Simulation summary

Within DFT-r2SCAN, Ru<sub>4</sub>Zr<sub>3</sub>Sc in Pmmm, orthorhombic is found to have a reflectance at 450 nm of 47 %, a reflectance at 550 nm of 48 %, a reflectance at 633 nm of 54 % and a reflectance at 650 nm of 54 %.